DFT results

compound; system; method; remark; result
aqueous cleavage of the Sn-O bond of Sn(OH)3-OGa(OH)2(H2O) (a cluster model of an oxide of In, Ga, Zn or Sn, such as IGZO or ITO) by water; +3 explicit H2O, pure H2O, hydrolysis; ωB97M-V/SMD//B3LYP-D4; "this method missed its lab check; includes the metal's uptake of water; the metal may hold too few waters; forms with a further bridge, which can be much lower, were left out"; "electronic energy of the reactant complex relative to the separated reactants -133.8 kJ/mol; electronic energy of the transition state relative to the separated reactants (Sn-O breaks) -86.3 kJ/mol; electronic energy of the product complex relative to the separated reactants -97.5 kJ/mol"
freestanding Al2O3 thin film with (100) surfaces and 6 cation layers derived from the bulk θ structure (C2/m); orientation referred to a 11.8 Å × 2.9 Å × 5.6 Å cell, in-plane strain εxx = εyy = +2%, uncovered faces; one-shot HSE06 on r2SCAN+rVV10 orbitals and geometries; not checked against measurements; "surface energy (mean of both faces, relative to the equally strained crystal) 0.77 J/m2; energy relative to the bulk α (corundum, R-3c) phase without strain 198.0 meV per cation; energy of the equally strained crystal that it was cut from relative to the bulk α (corundum, R-3c) phase without strain 61.8 meV per cation"